Calculated properties

Nb4Co4Ga2BiSb (I-4) | PET-OMat-S (machine-learned potential) | transverse speed of sound in a polycrystal 2.872 km/s | elastic Debye temperature 370.6 K
TiGaAl (P4/nmm), on the lattice of HfGaAl | PBEsol (remark: doubtful) | Drude plasma energy (in the basal plane) 2.909 eV
skutterudite iridium triantimonide, -0.8% biaxial strain in the (111) plane | r2SCAN (remark: without LO-TO splitting) | highest zone-center phonon 215 cm⁻¹
MgMoSe4 (P2/c) | r2SCAN | formation energy -0.55 eV per atom
Ag2HgSiSe4 (Pmn21) | r2SCAN+D3(BJ) | theoretical smallest direct gap 0.396 eV
Au3SF2 (Immm), +2.4% uniaxial strain along [100] | PBEsol+D3(BJ) | density of states within about 0.2 eV of the Fermi level 0.252 states/eV per atom
bismuthinite (Bi2S3) (Pnma) | HSE06+D3(BJ) | theoretical band gap 1.86 eV; vs experimental value: band gap 1.3 eV (orthorhombic)
TePI (P3m1) | rVV10 | formation energy -0.13 eV per atom
CrGa2Te4 (P-3m1) | r2SCAN | magnetic moment 0.54 μB per atom
CdTl2Cl2 (I4/mmm) | PBEsol | hole mass (harmonic mean over directions) 0.516 m_e
VNi2 (Immm), on the lattice of MoNi2 | PBEsol | phonon-limited resistivity at 300 K 20.2 μΩ cm
CaLuS2 (P4/mmm) | PBEsol | elastic Debye temperature 378.6 K
TaCuGeSi (P4/nmm) | SevenNet-l3i5 (machine-learned potential) | volume 14.6 Å³ per atom
Lu4Cu4O4SSe3 (P4mm), on the lattice of La4Cu4O4SSe3 | HSE06 | theoretical band gap 1.66 eV
AlGaSSe2 (Cm) | rVV10 | volume 22.8 Å³ per atom
VPtGa (P-62m) | optB86b-vdW+SOC | density of states within about 0.2 eV of the Fermi level 0.990 states/eV per atom | largest spin moment on one atom 0.519 μB | largest orbital moment on one atom, in size 0.037 μB